DFT results

AgMg5 in P-62m by r²SCAN → computed band gap 0.00 eV
manganese metal (Mn) in No. 166, P = 15 GPa by HSE06 → lowest optical phonon at the zone centre (negative if imaginary) 54.71 cm⁻¹
YHCl2 in P63/mmc by TM (remark: doubtful: it includes the strain energy of another functional's geometry) → energy of formation -1.95 eV/atom
Al3Mo2 in No. 83 by PBEsol → bulk modulus 163 GPa
BiSe3Tl3 in No. 160 by HSE06 → computed smallest direct gap 1.143 eV
Cl2Cs2I2Sn in No. 139 by PBEsol → energy of formation -1.49 eV/atom
AlGaN4Sc2 in No. 47 by HSE06 → volume 10.2 Å³/atom
AlAs4Ga4P in No. 160 by HSE06 → volume 22.4 Å³/atom